Simulation summary

[PBEsol] Si: the Si(001) surface with 2 B, 1 Si and 3 H added, structure b8f558: energy from the start = -6.65 eV
[PBEsol] SiO2: α-quartz with 3 C and 1 H added, and 3 Si removed, in charge state +1, structure 706e89: energy from the start = -7.99 eV
[PBEsol] ZrO2: monoclinic ZrO2 with 1 N and 3 H added, and 2 O removed, in charge state +2, structure c1665f: energy from the start = -0.56 eV
[PBEsol] MoS2: monolayer MoS2 with 3 O added, structure 8b0dd1: energy from the start = -1.82 eV
[PBEsol] GaN: GaN with 1 F, 1 N and 1 Si added, and 1 Ga removed, structure 91cff5: energy from the start = -1.03 eV
[r²SCAN] HfO2: polar orthorhombic HfO2 with 2 Si and 2 H added, and 2 Hf removed, structure e6bce6: energy from the start = -3.43 eV
[PBEsol] C: diamond with 1 S, 2 Si and 1 H added, and 3 C removed, in charge state −1, structure 8f3d5d: energy from the start = 0.09 eV
[PBEsol] Al2O3: α-Al2O3 with 1 C, 2 O and 2 H added, and 1 Al removed, in charge state −1, structure 065e8f: energy from the start = -2.77 eV